DFT results

BEEF-vdW predicts that NiCu2 (space group I4/mmm) (on the lattice of NiAu2) (remark: without LO-TO splitting) has a highest-frequency Γ mode without LO–TO splitting of 126 cm^-1.

rVV10 predicts that GaTiO (space group P4/nmm) (remark: without LO-TO splitting) has a highest-frequency Γ mode without LO–TO splitting of 763 cm^-1.

r²SCAN predicts that Pt3Ni2Au (space group P4/mmm) (remark: doubtful; without LO-TO splitting) has a highest-frequency Γ mode without LO–TO splitting of 242 cm^-1.

r²SCAN gives InAl3P2Sb2 (space group Cm) ((001) biaxial strain, ε = -1%) (remark: without LO-TO splitting) a highest-frequency Γ mode without LO–TO splitting of 434 cm^-1.

GGA-PBEsol gives monoclinic NiP2 (space group C2/c) (remark: without LO-TO splitting) a highest-frequency Γ mode without LO–TO splitting of 461 cm^-1.

HSE gives Sc3As2 (space group R-3m) (remark: without LO-TO splitting) a highest-frequency Γ mode without LO–TO splitting of 349 cm^-1.

r²SCAN predicts that NbPd2 (space group Immm) (remark: without LO-TO splitting) has a highest-frequency Γ mode without LO–TO splitting of 195 cm^-1.

HSE06+D3 gives AsSI (space group P21/m) (remark: without LO-TO splitting) a highest-frequency Γ mode without LO–TO splitting of 371 cm^-1.